[r²SCAN] Sn grain-boundary diffusion in fcc Rh along the Σ5 (310)[001] symmetric tilt boundary (remark: this method missed its lab check): Sn_Rh–V_Rh pair migration barrier along [001] = 1.37 eV, Sn_Rh–V_Rh pair migration barrier along [1-30] = 1.39 eV, migration energy of the Sn interstitial or interstitialcy along [001] = 1.44 eV